Crystal; Space group; Case; Functional; Remark; Density of states within about 0.4 eV of the Fermi energy [states/eV per atom]
zirconium titanium vanadium nitride (ZrTiVN3); #156; Ta_Zr defect, 1 in 4; r2SCAN; doubtful: the cells may differ in a second way, such as a distortion that only some of them made, so their differences needn't come from the stated change; 0.448
Ti3MoSi4; Cmc21; -; r²SCAN+SOC; -; 0.555
intermetallic SrLa2Rh9; #166; neutral V_La defect, 36-atom cell; r²SCAN+D3(BJ)-ATM+SOC; -; 1.111
intermetallic Ru7Rh5; #187; -; PBEsol+SOC; -; 1.037
yttrium tantalum platinum germanide (Y2TaPt4Ge3); #21; Bi_Ge defect (5-fold site), 1 in 9; HSE06; -; 0.385
yttrium ruthenium arsenide (YRu6As4); #187; neutral V_Ru defect (12-fold site), 33-atom cell; HSE06; -; 0.377
intermetallic SrPdAu4; #187; Na_Sr defect, 1 in 6; PBEsol; doubtful; 0.236
TaNb2Al; P4/mmm; Mn substituting for Ta, 1 in 8; PBEsol; -; 0.761
titanium molybdenum carbide (Ti7MoC4); #160; neutral Ti_i defect, 24-atom cell; HSE06; -; 0.423
La6NO5; C2/m; -; SOGGA; -; 0.409
rubidium palladium silver fluoride (Rb2PdAgF6); #139; neutral V_F defect (site 1 of 2), 30-atom cell; WC; -; 0.234
NiCu2Si; I-4m2; -; r²SCAN-L; -; 0.428